Simulation summary

crystal, symmetry, expt., theory, spin moment per Eu atom [Bohr magnetons]
KEuPSe₄, P2₁/m, -, rev-vdW-DF2, 6.74
rock-salt europium telluride, -, "ordered moment 6.94 μB (NaCl type, for Eu, extrapolated to 0 K)", r2SCAN0, 6.98